DFT-PBE run on KRbCu2O3 (R-3m) finished: E_form = -0.78 eV per atom
WC run on CdZnO2 (R3m) finished: E_form = -1.18 eV per atom
PET-OMat-S (machine-learned potential) run on Al4Sb3Bi (Cm) finished: E_form = -0.08 eV per atom
PET-OMAD-S (machine-learned potential) run on Sn2CGe (R3m) finished: E_form = 0.62 eV per atom